First-principles data

r2SCAN gives the (110) CuZnBi surface (F-43m, #216) (8.7 Å slab) a surface energy of 0.4 J/m².

HISS predicts that the (001) In$_2$GaSb$_3$ surface (C2/m, #12) (16.8 Å slab) (remark: doubtful: it includes the strain energy of another functional's geometry) has a surface energy of 0.2 J/m².

r2SCAN gives the (100) Ti$_5$PtZn$_2$ surface (I4/mmm, #139) (9.5 Å slab) (remark: doubtful: it includes the strain energy of another functional's geometry) a surface energy of 1.9 J/m².

PET-MAD-S 1.6 (machine-learned potential) gives the (100) surface of TiRh2Sn (I4/mmm) (6.1 Å film) a surface energy of 1.9 J/m².

HSE06 gives the (11-20) surface of Sr3Ca5 (R-3m) (10.0 Å film) (remark: doubtful: it includes the strain energy of another functional's geometry) a surface energy of 0.5 J/m².

MACE-MPA-0 (machine-learned potential) predicts that the (10-11) La$_2$Pd$_6$Al surface (R-3m, #166) (9.6 Å slab) has a surface energy of 1.0 J/m².

r2SCAN predicts that the (001) surface of CrAsSe (P213) (9.0 Å film) has a surface energy of 0.8 J/m².

r2SCAN gives the (010) V$_4$Ni$_2$P$_3$ surface (Amm2, #38) (10.5 Å slab) a surface energy of 2.2 J/m².

BEEF-vdW gives the (100) surface of Y4CoAg (C2/c) (4.1 Å film) (remark: doubtful: it includes the strain energy of another functional's geometry) a surface energy of 1.3 J/m².

HSE06 predicts that the (001) CsAuTeSe$_2$ surface (C2/c, #15) (14.5 Å slab) has a surface energy of 0.1 J/m².

HSE06 predicts that the (001) surface of Ca8PN4 (F-43m) (15.7 Å film) (remark: doubtful: it includes the strain energy of another functional's geometry) has a surface energy of 0.4 J/m².

r2SCAN gives the (110) Pd$_2$Cu$_2$Sn surface (C2/m, #12) (10.1 Å slab) a surface energy of 1.5 J/m².